First-principles data

At the VASP (PBEsol) level, Si, doped with 10^19.84 cm⁻³ B, grown at 1200 °C shows a log₁₀ of the hole density in cm⁻³ of 19.84, a base-10 logarithm of the equilibrium solubility in cm⁻³ of 20.22 and a thermodynamic supersaturation of -0.142 eV.
At the DFT code (r2SCAN) level, WS2 grown at 900 °C (anion share 0.6) with Ta at a doping level of 10^20 cm⁻³ shows a log₁₀ of the hole density in cm⁻³ of 20.00 and a thermodynamic supersaturation of -0.404 eV.
At the DFT code (r2SCAN) level, ZnTe grown at 1000 °C (anion share 0.3) with P at a doping level of 10^19.22 cm⁻³ shows a log₁₀ of the hole density in cm⁻³ of 19.22, a base-10 logarithm of the compensating charge per cubic centimeter of 13.62 and a thermodynamic supersaturation of -0.624 eV.
According to our DFT code (r2SCAN), AlSb, doped with 10^19.95 cm⁻³ Zn, grown at 900 °C with anion share 0.8 has a log₁₀ of the hole density in cm⁻³ of 19.95, an acceptor ionization energy EA of 0.0334 eV and a thermodynamic supersaturation of -0.449 eV.